Formula & Space group & System & Functional & Result \\
\hline
WTeO6 & R32 & 2 + 2 superlattice & SevenNet-0 (machine-learned potential) & G_VRH 80.32 GPa; Hill Young's modulus E_H 174.3 GPa; ν_H 0.085; longitudinal sound velocity v_l (polycrystalline) 5.180 km s⁻¹; shear sound speed (polycrystalline) 3.489 km s⁻¹; elastic-constant Debye temperature T_D 484.6 K \\
Mn6AgZnCN & P4mm & 1 + 1 superlattice & PET-OMat-S (machine-learned potential) & G_VRH 50.56 GPa; Hill Young's modulus E_H 127.5 GPa; highest Γ-point phonon frequency of the simulation cell 644.9 cm-1 \\